Computed values

Calculations on an In atom (bonded to 6 O; 3.75 Å from the defect) at an O vacancy holding one H (charge -1; as H on metal; the missing O was bonded to 3 In and 1 Ga; nearest metals In at 1.6 Å, In at 1.8 Å, In at 2.2 Å, Zn at 3.5 Å and Ga at 3.6 Å) in amorphous InGaZnO4 with r2SCAN meta-GGA (remark: not checked against measurements; a learned potential made the glass; metals trap two of the electrons, and in HSE06 such forms are almost never as stable as charge +1; without the cell's charged background, about 0.2 eV higher per unit of positive charge; with the core hole its sign may differ) yield an initial-state In 1s core-level binding energy shift relative to the In average in the defect-free film of -0.06 eV and an initial-state chemical shift of the In 1s XPS binding energy from the same atom's defect-free value of 0.04 eV.